First-principles data

According to LAK on r2SCAN geometries, an O atom (bonded to 2 In and 2 Zn; 3.10 Å from the defect) at interstitial H (charge -1; as H on metal; nearest metals In at 1.8 Å, In at 1.9 Å, Zn at 2.8 Å, Zn at 3.0 Å and Zn at 3.3 Å) in amorphous InGaZnO4 of low density (5.24 g/cm³) (remark: such values missed their lab check; a learned potential made the glass; usually not the lowest form at this charge; includes a lasting rearrangement of the glass) has a ¹⁷O quadrupolar coupling constant C_Q of -3.00 MHz.